First-principles data

Nb2Mg2O7 (010) surface (space group C2/m), 8.7-Å-thick slab | HSE06 hybrid DFT | conduction band minimum below the vacuum level: 2.76 eV
BiKSeTe (11-20) surface (space group R3m), 4.4-Å-thick slab | DFT-LDA | conduction band minimum below the vacuum level: 2.95 eV
Rb2CdSnCl6 (space group R-3), (10-10) surface, 4.4 Å film | HSE06 hybrid DFT | conduction band minimum below the vacuum level: 2.13 eV
In5Ga3Te2Se6 (space group Cm), sheet, 2 layers | HSE06+D3 (remark: doubtful) | conduction band minimum below the vacuum level: 4.04 eV
HfAg2Cl6 (space group P-31m), nanosheet, 4-layer slab | rVV10 | conduction band minimum below the vacuum level: 4.54 eV
α-thorium(IV) chloride (100) surface, 6.4-Å-thick slab | r2SCAN+D4 (remark: doubtful: the cells may differ in a second way, such as a distortion that only some of them made, so their differences needn't come from the stated change) | conduction band minimum below the vacuum level: 3.87 eV
ordered Cd0.2Hg0.8S0.2Se0.8 (100) surface (space group I-4m2), 4.3-Å-thick slab | HISS | conduction band minimum below the vacuum level: 3.94 eV
CuI2Br (space group P21/m), (001) surface, 10.3 Å film | HSE06 hybrid DFT | conduction band minimum below the vacuum level: 5.50 eV
CuYSrS3 (010) surface (space group P21/m), 5.8-Å-thick slab | r2SCAN+D3(BJ) | conduction band minimum below the vacuum level: 3.21 eV
Sn3GeSe4 (space group P2/c), (110) surface, 10.5 Å film | HISS | conduction band minimum below the vacuum level: 3.50 eV
ordered Sc0.6Ga0.4N (010) surface (space group Immm), 4.4-Å-thick slab | DFT (PBEsol) | conduction band minimum below the vacuum level: 2.96 eV
ZnAs2 (space group P43212), (001) surface, 19.3 Å film | PBEsol+D3(BJ) | conduction band minimum below the vacuum level: 3.51 eV